Simulation summary

| compound | symmetry | case | theory | remark | highest optical phonon frequency at Γ [cm⁻¹] |
|---|---|---|---|---|---|
| tetragonal Cu2ZnI4 | I-42m | - | r2SCAN+D3(BJ) | without LO-TO splitting | 176 |
| rhombohedral La2Co3Ge | R-3m | constrained to the La2Rh3Ge lattice | GGA-PBEsol | without LO-TO splitting | 181 |